DFT results

When monoclinic Ca2NbVO6 (P21/c, #14) is calculated with r2SCAN+U, the CBM effective mass is 1.20 m₀.
When orthorhombic Nd3SbO7 (Cmcm, #63) is calculated with r²SCAN, the CBM effective mass is 0.59 m₀.
We ran r2SCAN+rVV10 on rhombohedral Rb3Pm3ThSe8 (R-3m, #166) and found that its CBM effective mass is 0.68 m₀.
When triclinic C10H6F2N4 (P-1, #2) is calculated with r2SCAN+rVV10, the CBM effective mass is 6.30 m₀.
We ran r²SCAN on monoclinic ordered Cs0.5Na0.5Ge (P21/c, #14) and found that its CBM effective mass is 0.52 m₀.
We ran r2SCAN+U on monoclinic KCo(SeO4)2 (C2/m, #12) and found that its CBM effective mass is 8.80 m₀.
When trigonal KCoTeO6 (P312, #149) is calculated with r2SCAN+U, the CBM effective mass is 7.80 m₀.
When Sm2FeN3 (Immm) is calculated with r²SCAN, the CBM effective mass is 0.43 m₀.
We ran r2SCAN+U on rhombohedral NiTeF6 (R-3, #148) and found that its CBM effective mass is 4.90 m₀.
We ran r2SCAN+U on triclinic FeTe6O13 (P-1, #2) and found that its CBM effective mass is 4.40 m₀.
We ran r²SCAN on tetragonal Cu2AlBSe4 (I-4, #82) and found that its CBM effective mass is 0.19 m₀.
We ran r²SCAN on alpha-CoC4N6 and found that its CBM effective mass is 2.60 m₀.
We ran r²SCAN on rhombohedral Ba2Be2PuO6 (R-3m, #166) and found that its CBM effective mass is 7.10 m₀.
We ran r2SCAN+rVV10 on KLiNpSe3 (P21/m) and found that its CBM effective mass is 15.00 m₀.
We ran r²SCAN on monoclinic Sr2Te3O8 (C2/c, #15) and found that its CBM effective mass is 1.60 m₀.
When Zn3MnO4 (I-42m) is calculated with r2SCAN+U, the CBM effective mass is 0.22 m₀.
When triclinic C22H30N4O12Zn3 (P-1, #2) is calculated with r2SCAN+rVV10, the CBM effective mass is 48.00 m₀.
When trigonal CsHgBr3 (P3121, #152) is calculated with r2SCAN+rVV10, the CBM effective mass is 0.51 m₀.
We ran r²SCAN on orthorhombic RaPdF4 (Cmc21, #36) and found that its CBM effective mass is 5.40 m₀.
We ran r²SCAN on monoclinic LaAlO3 (C2/c, #15) and found that its CBM effective mass is 3.80 m₀.
We ran r2SCAN+rVV10 on orthorhombic SrCaMgSbP (Cmc21, #36) and found that its CBM effective mass is 0.36 m₀.
When tetragonal Cs2BaPa2O7 (I4/mmm, #139) is calculated with r²SCAN, the CBM effective mass is 16.00 m₀.
When tetragonal Y2Ge2O7 (P43212, #96) is calculated with r²SCAN, the CBM effective mass is 0.48 m₀.
We ran r²SCAN on monoclinic CaGaTaO5 (C2/c, #15) and found that its CBM effective mass is 0.88 m₀.